PBE+U predicts that Ca3MnNiO6 (R-3c) has a net magnetization of 0.09 μB per atom.
DFT (r2SCAN) predicts that CdHgCa2S4 (P3m1) has an average electron effective mass of 0.18 m_0.